transition-state theory on r2SCAN+rVV10 run on a-Al2O3 slab with 7.2 surface OH per nm², reaction O-H* + MoO2Cl2 → O-MoO2Cl* + HCl at a full inhibitor layer of butyl(dimethylamino)dimethylsilane (bound by SiMe2(nBu)(NMe2) + H* → SiC6H15* + C2H7N; 2.7 per nm²), less one molecule per cell,, 1.11 nm² cell, gas at 10 Pa (remark: not checked against measurements; one patch of a glass that a learned potential made; the reference layer relaxed to a lower form; the slab has a lower form; with estimated vibrations) finished: kB T² d ln k/dT for the reaction from the adsorbed state at 400 °C = 0.82 eV, log10 A (s⁻¹), reaction from the adsorbed state, 400 °C = 13.2, log10 of the forward rate constant from the adsorbed state (s⁻¹) at 400 °C = 7.1, common logarithm of the rate coefficient for the reverse process (per second) at 400 °C = 9.9, log10 of the reactive sticking coefficient at 400 °C = -3.7
transition-state theory on optB88-vdW//r2SCAN+rVV10 run on bare Ru(0001), reaction HfCl4 → HfCl4* (between the inhibitors) at a full inhibitor layer of butanal (bound by butanal → C4H7O* + ½ H2; 3.8 per nm²), 1.57 nm² cell, gas at 10 Pa (remark: not checked against measurements; from a constrained structure, not a true saddle; the inhibitors move aside, over an unknown barrier; the top may be a constrained point on the way into the layer; with estimated vibrations) finished: kB T² d ln k/dT for the reaction from the adsorbed state at 250 °C = 0.09 eV, log10 of the forward rate constant from the adsorbed state (s⁻¹) at 250 °C = 11.2, common logarithm of the rate coefficient for the reverse process (per second) at 250 °C = -7.4, log10 of the reactive sticking coefficient at 250 °C = -0.7
transition-state theory on optB88-vdW//r2SCAN+rVV10 run on a-SiO2 slab with 4.1 surface OH per nm², reaction O-H* + Ru(EtCp)2 → O-Ru(EtCp)* + EtCpH (Ru(EtCp)2 = bis(ethylcyclopentadienyl)ruthenium) at a full inhibitor layer of 1,3-dimethylimidazol-2-ylidene (bound by IMe + H* → C5H9N2*; 0.7 per nm²), 1.45 nm² cell, gas at 10 Pa (remark: not checked against measurements; one patch of a glass that a learned potential made; the slab has a lower form; with estimated vibrations) finished: kB T² d ln k/dT for the reaction from the adsorbed state at 250 °C = 1.91 eV, log10 of the forward rate constant from the adsorbed state (s⁻¹) at 250 °C = -7.3, common logarithm of the rate coefficient for the reverse process (per second) at 250 °C = 4.2, Arrhenius activation energy for product desorption into the gas phase at 250 °C = 1.76 eV, log10[k_des(product) (s⁻¹)] at 250 °C = 0.8, log₁₀ of the forward reaction rate per surface site (s⁻¹) at 250 °C, back reaction ignored = -9.8
transition-state theory on r2SCAN+rVV10 run on pristine W(110), reaction Hf(NMe2)4 → C8H23HfN4* + H* (by C-H scission; Hf(NMe2)4 = tetrakis(dimethylamido)hafnium) at a full inhibitor layer of C6H6 (bound by C6H6 → C6H5* + ½ H2; 2.7 per nm²), less one molecule per cell,, 1.48 nm² cell, gas at 10 Pa (remark: not checked against measurements; with estimated vibrations) finished: kB T² d ln k/dT for the reaction from the adsorbed state at 250 °C = 0.62 eV, log10 A (s⁻¹), reaction from the adsorbed state, 250 °C = 13.1, log10 of the forward rate constant from the adsorbed state (s⁻¹) at 250 °C = 7.1, common logarithm of the rate coefficient for the reverse process (per second) at 250 °C = 0.4, log10 of the reactive sticking coefficient at 250 °C = -3.1
transition-state theory on r2SCAN+rVV10 run on bare TiN(100), reaction Mo(NtBu)2(NMe2)2 → Mo(NtBu)2(NMe2)* + NMe2* (Mo(NtBu)2(NMe2)2 = bis(tert-butylimido)bis(dimethylamido)molybdenum) at a full inhibitor layer of 3-hexyne (bound by hexyne → C6H9* + ½ H2; 2.8 per nm²), 1.78 nm² cell, gas at 10 Pa (remark: not checked against measurements; an unconfirmed saddle; its electronic state is in doubt; the inhibitors move aside, over an unknown barrier; with estimated vibrations) finished: kB T² d ln k/dT for the reaction from the adsorbed state at 250 °C = 2.14 eV, log10 A (s⁻¹), reaction from the adsorbed state, 250 °C = 8.6, log10 of the forward rate constant from the adsorbed state (s⁻¹) at 250 °C = -12.0, log₁₀ of the forward reaction rate per surface site (s⁻¹) at 250 °C, back reaction ignored = -21.2
transition-state theory on rev-vdW-DF2//r2SCAN+rVV10 run on pristine Mo(110), reaction [CH3O3S]* + MoCl5 → Cl* + [CH3O3S]MoCl4* at a full inhibitor layer of methanesulfonic acid (bound by MeSO3H → CH3SO3* + ½ H2; 5.9 per nm²), less one molecule per cell,, 1.54 nm² cell, gas at 10 Pa (remark: not checked against measurements; each molecule is taken to wait as the bound ion; from a constrained structure, not a true saddle; the adsorbed precursor is ionized, so this holds only at about one per cell; the reference layer relaxed to a lower form; the top may be a constrained point on the way into the layer; with estimated vibrations) finished: kB T² d ln k/dT for the reaction from the adsorbed state at 400 °C = 1.94 eV, log10 of the forward rate constant from the adsorbed state (s⁻¹) at 400 °C = -2.6, log₁₀ of the forward reaction rate per surface site (s⁻¹) at 400 °C, back reaction ignored = -2.6
transition-state theory on r2SCAN+rVV10 run on amorphous Si3N4 with 4.3 NH2 and 4.3 NH per nm², reaction N-H* + TiI4 → N-TiI3* + HI, 1.16 nm² cell, gas at 10 Pa (remark: this method missed its lab check on sticking probabilities; its edge-sharing tetrahedra may be unusually reactive; one patch of a glass that a learned potential made; the slab has a lower form) finished: kB T² d ln k/dT for the reaction from the adsorbed state at 250 °C = 0.45 eV, log10 A (s⁻¹), reaction from the adsorbed state, 250 °C = 11.3, log10 of the forward rate constant from the adsorbed state (s⁻¹) at 250 °C = 6.9, log10 of the reactive sticking coefficient at 250 °C = -0.2
transition-state theory on HSE06-D3(BJ)//r2SCAN+rVV10 run on AlN(0001) with 0.75 ML NH2 + 0.25 ML NH3 on the surface Al atoms, reaction N-H* + Hf(MeCp)2Me2 → N-Hf(MeCp)2Me* + CH4 (with that N pulled off the surface in the product's settled form, so that the unit has no bond to the surface; Hf(MeCp)2Me2 = dimethylbis(methylcyclopentadienyl)hafnium), 1.00 nm² cell, gas at 10 Pa (remark: r2SCAN+rVV10 missed its lab check on sticking probabilities; the polar slab has an unscreened field; the saddle covers only part of the step) finished: kB T² d ln k/dT for the reaction from the adsorbed state at 250 °C = 2.16 eV, log10 of the forward rate constant from the adsorbed state (s⁻¹) at 250 °C = -9.3, log10 of the reactive sticking coefficient at 250 °C = -20.0
transition-state theory on ωB97M-V//r2SCAN+rVV10 run on amorphous HfO2 with 6.7 OH per nm², reaction OH* + EtOH → OEt* + H2O (EtOH = ethanol), 1.19 nm² cell, gas at 10 Pa (remark: r2SCAN+rVV10 missed its lab check on sticking probabilities; one patch of a glass that a learned potential made) finished: kB T² d ln k/dT for the reaction from the adsorbed state at 250 °C = 0.56 eV, log10 of the forward rate constant from the adsorbed state (s⁻¹) at 250 °C = 7.6, common logarithm of the rate coefficient for the reverse process (per second) at 250 °C = 8.8, log10 of the reactive sticking coefficient at 250 °C = -0.4
transition-state theory on r2SCAN+rVV10 run on hydroxylated m-ZrO2(-111) with 4.5 bridging OH/nm², reaction O-H* + Ru(EtCp)2 → O-Ru(EtCp)* + EtCpH (Ru(EtCp)2 = bis(ethylcyclopentadienyl)ruthenium) at a full inhibitor layer of (dimethylamino)trimethylsilane (bound by SiMe3(NMe2) + H* → SiC3H9* + C2H7N; 3.0 per nm²), 1.33 nm² cell, gas at 10 Pa (remark: not checked against measurements; from a constrained structure, not a true saddle; with estimated vibrations) finished: kB T² d ln k/dT for the reaction from the adsorbed state at 250 °C = 5.98 eV, log10 A (s⁻¹), reaction from the adsorbed state, 250 °C = 12.5, log10 of the forward rate constant from the adsorbed state (s⁻¹) at 250 °C = -45.1, log10 of the reactive sticking coefficient at 250 °C = -58.8
transition-state theory on rev-vdW-DF2//r2SCAN+rVV10 run on pristine Cu(111), reaction HfCp(NMe2)3 → C11H22HfN3* + H* (by C-H scission; HfCp(NMe2)3 = (cyclopentadienyl)tris(dimethylamido)hafnium) at a full inhibitor layer of methanesulfonic acid (bound by MeSO3H → CH3SO3* + ½ H2; 5.4 per nm²), less one molecule per cell,, 1.48 nm² cell, gas at 10 Pa (remark: not checked against measurements; an unconfirmed saddle; the inhibitors move aside, over an unknown barrier; the reference layer relaxed to a lower form; with estimated vibrations) finished: kB T² d ln k/dT for the reaction from the adsorbed state at 250 °C = 0.60 eV, log10 of the forward rate constant from the adsorbed state (s⁻¹) at 250 °C = 6.9, common logarithm of the rate coefficient for the reverse process (per second) at 250 °C = 4.1, log10 of the reactive sticking coefficient at 250 °C = -6.3
transition-state theory on r2SCAN+rVV10 run on 4H-SiC(0001), with one OH on each top Si atom, reaction O-H* + Ru(EtCp)2 → O-Ru(EtCp)* + EtCpH (Ru(EtCp)2 = bis(ethylcyclopentadienyl)ruthenium), 0.98 nm² cell, gas at 10 Pa (remark: this method missed its lab check on sticking probabilities; a higher saddle may lie on the way; crowded by its periodic images; on the hexagonally stacked one of this polytype's two terraces; the saddle covers only part of the step) finished: kB T² d ln k/dT for the reaction from the adsorbed state at 250 °C = 2.78 eV, log10 A (s⁻¹), reaction from the adsorbed state, 250 °C = 11.5, log10 of the forward rate constant from the adsorbed state (s⁻¹) at 250 °C = -15.3, common logarithm of the rate coefficient for the reverse process (per second) at 250 °C = 10.7, log10 of the reactive sticking coefficient at 250 °C = -26.3
transition-state theory on HSE06-D3(BJ)//r2SCAN+rVV10 run on Cu2O(100) with 5.6 bridging OH per nm² (a model of copper's native oxide), reaction O-H* + Hf(NMe2)4 → O-Hf(NMe2)3* + HNMe2 (Hf(NMe2)4 = tetrakis(dimethylamido)hafnium) at a full inhibitor layer of acetylacetone (enol) (bound by Hacac + OH* → C5H7O2* + H2O; 2.8 per nm²), 1.43 nm² cell, gas at 10 Pa (remark: not checked against measurements; with estimated vibrations) finished: kB T² d ln k/dT for the reaction from the adsorbed state at 250 °C = 2.50 eV, log10 of the forward rate constant from the adsorbed state (s⁻¹) at 250 °C = -14.2, common logarithm of the rate coefficient for the reverse process (per second) at 250 °C = 6.3, log10 of the reactive sticking coefficient at 250 °C = -28.1